DFT results

tetragonal HfNbSn [I4/mmm] was studied in r2SCAN, where its interband ε_2 at 0.5 eV equals 51, its interband ε_2 at 0.75 eV equals 46, its interband ε_2 at 1 eV equals 32, its interband ε_2 at 1.25 eV equals 25, its interband ε_2 at 1.5 eV equals 23 and its interband ε_2 at 2 eV equals 23.

Within r2SCAN, cubic Laves phase NbBe2 is found to have an interband ε_2 at 3 eV of 16 and an interband ε_2 at 5 eV of 8.7.

YHfNi2Al4 [Amm2] was studied in r2SCAN, where its interband ε_2 at 0.5 eV equals 20, its interband ε_2 at 0.75 eV equals 23, its interband ε_2 at 1 eV equals 30, its interband ε_2 at 1.25 eV equals 36, its interband ε_2 at 1.5 eV equals 31 and its interband ε_2 at 2 eV equals 22.

Within r2SCAN, hexagonal Hf4GaSnC2 [P-6m2] is found to have an interband ε_2 at 3 eV of 13 and an interband ε_2 at 5 eV of 9.3.

orthorhombic HfNb2As [Cmcm] was studied in r2SCAN, where its interband ε_2 at 3 eV equals 16 and its interband ε_2 at 5 eV equals 12.

Within r2SCAN, hexagonal Zr3AuAl3Si2 [P-62m] is found to have an interband ε_2 at 0.5 eV of 62, an interband ε_2 at 0.75 eV of 39, an interband ε_2 at 1 eV of 35, an interband ε_2 at 1.25 eV of 35, an interband ε_2 at 1.5 eV of 31 and an interband ε_2 at 2 eV of 24.

Within r2SCAN, rhombohedral Th2Fe17 [R-3m] is found to have an interband ε_2 at 3 eV of 18 and an interband ε_2 at 5 eV of 7.3.

tetragonal WO2 [P42/mnm] was studied in r²SCAN+U, where its interband ε_2 at 0.5 eV equals 3.6, its interband ε_2 at 0.75 eV equals 7.7, its interband ε_2 at 1 eV equals 10, its interband ε_2 at 1.25 eV equals 7.4, its interband ε_2 at 1.5 eV equals 4.6 and its interband ε_2 at 2 eV equals 4.0.

Within r2SCAN, tetragonal ordered SrAu2Ga0.5Al1.5 [P-4m2] is found to have an interband ε_2 at 3 eV of 5.4 and an interband ε_2 at 5 eV of 6.1.

Within r2SCAN, Y2ZrP3 [I4/mmm] is found to have an interband ε_2 at 0.5 eV of 5.1, an interband ε_2 at 0.75 eV of 2.8, an interband ε_2 at 1 eV of 3.9, an interband ε_2 at 1.25 eV of 6.2, an interband ε_2 at 1.5 eV of 7.2 and an interband ε_2 at 2 eV of 7.8.

Within r2SCAN, monoclinic Hf4ZrGa [C2/m] is found to have an interband ε_2 at 0.5 eV of 87, an interband ε_2 at 0.75 eV of 60, an interband ε_2 at 1 eV of 46, an interband ε_2 at 1.25 eV of 41, an interband ε_2 at 1.5 eV of 33 and an interband ε_2 at 2 eV of 21.

cubic CaMgAgIn [F-43m] was studied in r2SCAN, where its interband ε_2 at 0.5 eV equals 9.3, its interband ε_2 at 0.75 eV equals 43, its interband ε_2 at 1 eV equals 51, its interband ε_2 at 1.25 eV equals 35, its interband ε_2 at 1.5 eV equals 24 and its interband ε_2 at 2 eV equals 15.

tetragonal FeCoAl2 [P4/mmm] was studied in r2SCAN, where its interband ε_2 at 0.5 eV equals 16, its interband ε_2 at 0.75 eV equals 18, its interband ε_2 at 1 eV equals 26, its interband ε_2 at 1.25 eV equals 36, its interband ε_2 at 1.5 eV equals 30 and its interband ε_2 at 2 eV equals 21.

Mg4Pd2In5 [P2/m] was studied in r2SCAN, where its interband ε_2 at 3 eV equals 7.2 and its interband ε_2 at 5 eV equals 2.6.

tetragonal BaCu2Sb2 [P4/nmm] was studied in r2SCAN, where its interband ε_2 at 0.5 eV equals 39, its interband ε_2 at 0.75 eV equals 21, its interband ε_2 at 1 eV equals 12, its interband ε_2 at 1.25 eV equals 5.9, its interband ε_2 at 1.5 eV equals 4.7 and its interband ε_2 at 2 eV equals 7.7.

orthorhombic Ba2Ag5Al5 [Amm2] was studied in r2SCAN, where its interband ε_2 at 3 eV equals 13 and its interband ε_2 at 5 eV equals 4.6.

hexagonal Cs3AuPo [P63/m] was studied in r²SCAN+rVV10, where its interband ε_2 at 0.5 eV equals 1.1, its interband ε_2 at 0.75 eV equals 0.11, its interband ε_2 at 1 eV equals 0.60, its interband ε_2 at 1.25 eV equals 0.42, its interband ε_2 at 1.5 eV equals 0.31 and its interband ε_2 at 2 eV equals 0.65.

Within r2SCAN, tetragonal ScPt9Sb2 [P4/mmm] is found to have an interband ε_2 at 3 eV of 23 and an interband ε_2 at 5 eV of 9.3.

orthorhombic V3Mn4Ge [Pmmm] was studied in r2SCAN, where its interband ε_2 at 0.5 eV equals 36, its interband ε_2 at 0.75 eV equals 29, its interband ε_2 at 1 eV equals 26, its interband ε_2 at 1.25 eV equals 23, its interband ε_2 at 1.5 eV equals 21 and its interband ε_2 at 2 eV equals 23.

hexagonal Zr5Sn3Se [P63/mcm] was studied in r2SCAN, where its interband ε_2 at 0.5 eV equals 55, its interband ε_2 at 0.75 eV equals 48, its interband ε_2 at 1 eV equals 31, its interband ε_2 at 1.25 eV equals 24, its interband ε_2 at 1.5 eV equals 20 and its interband ε_2 at 2 eV equals 18.

Within r2SCAN, tetragonal BaZn3Al4 [P4/mmm] is found to have an interband ε_2 at 0.5 eV of 46, an interband ε_2 at 0.75 eV of 37, an interband ε_2 at 1 eV of 30, an interband ε_2 at 1.25 eV of 21, an interband ε_2 at 1.5 eV of 15 and an interband ε_2 at 2 eV of 27.

orthorhombic SrYAl [Cmcm] was studied in r2SCAN, where its interband ε_2 at 0.5 eV equals 23, its interband ε_2 at 0.75 eV equals 27, its interband ε_2 at 1 eV equals 22, its interband ε_2 at 1.25 eV equals 19, its interband ε_2 at 1.5 eV equals 15 and its interband ε_2 at 2 eV equals 14.

Within r2SCAN, triclinic PdSi3As2 [P1] is found to have an interband ε_2 at 3 eV of 18 and an interband ε_2 at 5 eV of 13.

Within r2SCAN, orthorhombic BiSc2MoO8 [Cmmm] is found to have an interband ε_2 at 0.5 eV of 0.00, an interband ε_2 at 0.75 eV of 0.00, an interband ε_2 at 1 eV of 0.00, an interband ε_2 at 1.25 eV of 0.01, an interband ε_2 at 1.5 eV of 0.07 and an interband ε_2 at 2 eV of 1.1.

orthorhombic RhPd5Zn6 [Cmmm] was studied in r2SCAN, where its interband ε_2 at 0.5 eV equals 40, its interband ε_2 at 0.75 eV equals 25, its interband ε_2 at 1 eV equals 21, its interband ε_2 at 1.25 eV equals 16, its interband ε_2 at 1.5 eV equals 16 and its interband ε_2 at 2 eV equals 14.

Tm5Mg24 [I-43m] was studied in r2SCAN, where its interband ε_2 at 3 eV equals 7.8 and its interband ε_2 at 5 eV equals 2.7.

Within r2SCAN, orthorhombic Fe5Pd [Cmmm] is found to have an interband ε_2 at 3 eV of 14 and an interband ε_2 at 5 eV of 5.8.

hexagonal Ti4SnN2Se [P-6m2] was studied in r2SCAN, where its interband ε_2 at 0.5 eV equals 47, its interband ε_2 at 0.75 eV equals 28, its interband ε_2 at 1 eV equals 30, its interband ε_2 at 1.25 eV equals 30, its interband ε_2 at 1.5 eV equals 21 and its interband ε_2 at 2 eV equals 17.

monoclinic CaIn3Ga [C2/m] was studied in r2SCAN, where its interband ε_2 at 0.5 eV equals 129, its interband ε_2 at 0.75 eV equals 79, its interband ε_2 at 1 eV equals 58, its interband ε_2 at 1.25 eV equals 48, its interband ε_2 at 1.5 eV equals 38 and its interband ε_2 at 2 eV equals 26.

Within r2SCAN, tetragonal MgPt2Au [I4/mmm] is found to have an interband ε_2 at 0.5 eV of 33, an interband ε_2 at 0.75 eV of 46, an interband ε_2 at 1 eV of 38, an interband ε_2 at 1.25 eV of 30, an interband ε_2 at 1.5 eV of 24 and an interband ε_2 at 2 eV of 15.

Y4Rh3Ge [Pmm2] was studied in r2SCAN, where its interband ε_2 at 0.5 eV equals 73, its interband ε_2 at 0.75 eV equals 49, its interband ε_2 at 1 eV equals 35, its interband ε_2 at 1.25 eV equals 34, its interband ε_2 at 1.5 eV equals 31 and its interband ε_2 at 2 eV equals 22.

monoclinic Y6C2PSe3 [C2/m] was studied in r2SCAN, where its interband ε_2 at 0.5 eV equals 3.5, its interband ε_2 at 0.75 eV equals 0.66, its interband ε_2 at 1 eV equals 0.28, its interband ε_2 at 1.25 eV equals 0.24, its interband ε_2 at 1.5 eV equals 1.1 and its interband ε_2 at 2 eV equals 5.5.